Crystal  Space group  System  Method  Remark  Result
monoclinic HfO₂  P2₁/c  Zr–Ti defect pair (Zr_{Hf}–Ti_{Hf}), charge -1, spin 1/2, about C1 symmetry, nucleus: O with 1 Ti at 2.03 Å, 1 Zr at 2.03 Å and 1 Hf at 2.09 Å, 2.03 Å from the atom with the most spin  HSE  -  ¹⁷O A-tensor eigenvalue of smallest magnitude 0.96 MHz; ¹⁷O HFC principal value A_ii (second largest in magnitude) 5.45 MHz; ¹⁷O HFC principal value A_ii (greatest in magnitude) 7.05 MHz; A_iso^core(¹⁷O) -0.12 MHz
Si-Si cleavage reaction between F⁻(aq) and the SiF₃-SiH₂F cluster model of silicon  -  3 further explicit waters, etchant at 1 mol/L, associative path  r2SCAN-D4/SMD//B3LYP-D4  this method missed its lab check; rough, as its top isn't a saddle  ΔG‡ at 25 °C (maximum rise in G from the reactants or any prior minimum) 71.1 kJ/mol; log₁₀(k_TST/s⁻¹) per bond (25 °C, [etchant] = 1 M) 0.3
α-cristobalite SiO₂(101) at a hydroxyl coverage of 4.9 nm⁻² (one OH per silanol Si)  -  reaction O-H* + SiMe2Cl2 → O-SiMe2Cl* + HCl (first ligand exchange), 1.63 nm² cell  HSE06-D3(BJ)//r2SCAN+rVV10 with a CCSD(T) cluster correction  r2SCAN+rVV10 missed its lab check on barriers  activation energy from the adsorbed state 0.98 eV; ΔE‡ relative to separated reactants 0.37 eV; transition-state energy relative to the adsorbed products 1.10 eV; overall activation energy (maximum energy increase from any state to any later state, including desorption) 0.98 eV
m-ZrO₂  -  Nb–Ga defect pair (Nb_{Zr}–Ga_{Zr}), charge +1, spin 1/2, about C1 symmetry, nucleus: Zr with 7 O at 2.04 to 2.27 Å, 2.27 Å from the atom with the most spin  DD-PBE0 on HSE06 geometries  a lower, rearranged state exists; the isotropic part is numerically unsure by about 3 MHz; the isotropic part lacks core polarization  isotropic ⁹¹Zr HFCC 8.99 MHz